At the DFT (r2SCAN) level, NaY3Se4 (I4/mmm) shows a shear modulus G of 42 GPa and a tensile modulus of 106 GPa. At the DFT (r2SCAN) level, a (101)-oriented surface of orthorhombic NbRuB (Pmma) shows a surface energy σ of 3.2 J m-2. At the anisotropic Eliashberg theory in r²SCAN level, antiperovskite Sc<sub>3</sub>InB (spin-orbit: if heavy) shows a T<sub>c</sub> (anisotropic Eliashberg, r2SCAN, any SOC correction included) of 3.8 K. At the Boltzmann equation in PET-MAD, on a structure that the potential relaxed and DFT didn't level, LuBN2 (R-3c) (temperature: 300) shows a MLIP-BTE fraction of phonon thermal conductivity arising from intermode tunneling at 300 K of 8.16 %, a relative weight of the four-phonon channel in the scattering of phonons that carry heat, from MLIP-based Boltzmann transport at 300 K of 5.2 %, a thermal-conductivity-weighted median phonon mean free path at 300 K from the BTE with a machine-learning interatomic potential of 32.4 nm, a κ<sub>L</sub> along a at 300 K (MLIP, BTE) of 4.30 W/(m·K), a phononic thermal conductivity κ<sub>ph</sub> parallel to the crystallographic b axis at 300 K from the BTE with a machine learning potential (MLP) of 4.30 W/(m·K) and a phonon thermal conductivity along the c axis at 300 K from the BTE with an ML potential of 5.43 W/(m·K). According to DFT (r2SCAN), B19 WIr has a formation energy from the elements of -0.3 eV/atom. Experiment gives GeS (Pnma) a bulk modulus of 40.7 GPa (alpha-SnS type). At the DFT (r2SCAN) level, orthorhombic GeS (Pnma) shows a bulk modulus of 23 GPa. According to DFT (r2SCAN), Pd2P2O7 (C2/c) has a net spin moment of 0.0 Bohr magnetons per atom. At the hybrid DFT (HSE06) level, orthorhombic CuPdO<sub>2</sub> (Pmmm) shows a theoretical minimum direct band gap of 1.28 eV, a crystallographic density D<sub>x</sub> of 7.18 g/cm^3 and a decomposition energy (negative if stable) of 59 meV per atom. At the DFT (r2SCAN) level, a (100)-oriented surface of cubic Ta<sub>3</sub>Cu (Pm-3n) shows a surface energy σ of 2.6 J m-2. According to DFT (r2SCAN), Mn2BPN4 (I-4) (temperature: 300) (remark: without scattering by spins) has a r2SCAN-BTE phonon thermal conductivity at 300 K, maximised over all directions of 45.85 W/(m·K), an isotope-pure κ<sub>ph</sub> at T = 300 K, averaged over directions (BTE, r2SCAN) of 44.77 W/(m·K), a κ<sub>L</sub> along a at 300 K (BTE, r2SCAN) of 45.85 W/(m·K), a lattice thermal conductivity along the b axis at 300 K (BTE, r2SCAN) of 45.85 W/(m·K) and a lattice thermal conductivity κ<sub>L</sub> in the c direction at 300 K from the phonon BTE with the r2SCAN functional of 42.30 W/(m·K). According to G0W0 from r²SCAN, tetragonal K<sub>2</sub>MgH<sub>4</sub> (I4/mmm) has a theoretical minimum direct gap minus fundamental gap from G0W0, excluding exciton binding of 0.46 eV. At the DFT (r2SCAN) level, tetragonal ZnSnTeO<sub>6</sub> (P4<sub>2</sub>nm) (temperature: 300) shows a r2SCAN-BTE phonon thermal conductivity at 300 K, maximised over all directions of 14.69 W/(m·K), an isotope-pure κ<sub>ph</sub> at T = 300 K, averaged over directions (BTE, r2SCAN) of 14.66 W/(m·K), a four-phonon contribution to the total scattering rate of heat-carrying phonons at 300 K (BTE, r2SCAN) of 6.0 %, a thermal-conductivity-weighted median phonon mean free path at 300 K from r2SCAN BTE calculations of 59.1 nm, a κ<sub>L</sub> along a at 300 K (BTE, r2SCAN) of 14.07 W/(m·K) and a lattice thermal conductivity along the b axis at 300 K (BTE, r2SCAN) of 14.07 W/(m·K). According to DFT (r2SCAN), a (112)-oriented surface of tetragonal Li<sub>2</sub>Zn<sub>3</sub>GeP<sub>4</sub> (I-42m) (remark: may be polar) has a surface energy σ of 0.8 J m-2. According to G0W0 from r²SCAN, AlH2SICl2 (P21) (gap: G0W0) has a theoretical E<sub>g</sub>^dir (G0W0, no excitonic effects) of 7.10 eV. At the DFT (r2SCAN) level, tetragonal Ni<sub>2</sub>RuAl<sub>3</sub> (P4/mmm) shows a V/N of 12 Å^3/atom. At the DFT (r2SCAN) level, matlockite-type terbium oxide chloride shows a κ<sub>L</sub> along a at 300 K (BTE, r2SCAN) of 7.63 W/(m·K), a lattice thermal conductivity along the b axis at 300 K (BTE, r2SCAN) of 7.63 W/(m·K), a lattice thermal conductivity κ<sub>L</sub> in the c direction at 300 K from the phonon BTE with the r2SCAN functional of 1.57 W/(m·K), a thermal-conductivity-weighted median phonon mean free path at 300 K from r2SCAN BTE calculations of 10.3 nm, an isotope-pure κ<sub>ph</sub> at T = 300 K, averaged over directions (BTE, r2SCAN) of 5.64 W/(m·K) and a four-phonon contribution to the total scattering rate of heat-carrying phonons at 300 K (BTE, r2SCAN) of 10.0 %. According to r²SCAN+U, monoclinic KNiO<sub>2</sub> (C2/m) has a formation energy from the elements of -1.2 eV/atom. According to DFT (r2SCAN), Lu2CdO4 (Fd-3m) has a crystallographic density D<sub>x</sub> of 8.54 g/cm^3, a decomposition energy (negative if stable) of 52 meV per atom and a crystal binding energy relative to isolated atoms of 6.08 eV/atom. According to r²SCAN+rVV10, orthorhombic LiSi<sub>3</sub>As<sub>3</sub> (Pbam) has a net spin moment of 0.0 Bohr magnetons per atom. At the hybrid DFT (HSE06) level, monoclinic ordered AgGaTe<sub>0.5</sub>S<sub>1.5</sub> (C2) shows a theoretical minimum direct band gap of 1.90 eV, a crystallographic density D<sub>x</sub> of 5.04 g/cm^3 and a decomposition energy (negative if stable) of 26 meV per atom. At the DFT (r2SCAN) level, rhombohedral LaYZnGaGeAsO<sub>2</sub> (R3m) shows a bulk modulus of 89 GPa. According to DFT (r2SCAN), hexagonal Sc<sub>2</sub>Tc<sub>3</sub>Ru (P6<sub>3</sub>/mmc) has a formation energy from the elements of -0.4 eV/atom. At the r²SCAN+rVV10 level, a (310)-oriented surface of cubic Li<sub>3</sub>SrTa<sub>4</sub>O<sub>12</sub> (Im-3) shows a surface energy σ of 1.5 J m-2. At the DFT (r2SCAN) level, rhombohedral Zn<sub>3</sub>MoO<sub>6</sub> (R3) shows a crystallographic density D<sub>x</sub> of 5.98 g/cm^3, a decomposition energy (negative if stable) of 67 meV per atom and a crystal binding energy relative to isolated atoms of 4.49 eV/atom.